Computed values

monoclinic ordered Sn₀.₅Ge₀.₅Bi₂Se₄ (space group Cm, No. 8), 2D sheet, thickness 1 layer / PET-OMAD-S+D3(BJ) (machine-learned potential) / cleavage energy: 0.66 J/m²